DFT results

Compound & System & Method & Remark & Longest oxygen-oxygen bond length in the adsorbate [Å] \\
\hline
O3 adsorbed on Ru(10-15) precovered with 1.2 chd per nm² & 1.69 nm² cell, chd: 1,3-cyclohexadiene & rev-vdW-DF2 & includes a transfer of charge that depends on the cell, and is probably overstated; an adsorbed state may be short-lived; only a state on top of the layer, and a chemisorbed one may have been missed; it may split as it lands & 1.31 \\